{"compound": "orthorhombic Ca2NiPd2", "space_group": "Cmce, no. 64", "method": "linear response in r2SCAN", "electron-phonon mass enhancement parameter λ at the r2SCAN level": 0.16}
{"compound": "tetragonal DyCu4Zn2", "space_group": "I4/mmm, no. 139", "method": "linear response in r2SCAN", "electron-phonon mass enhancement parameter λ at the r2SCAN level": 0.41}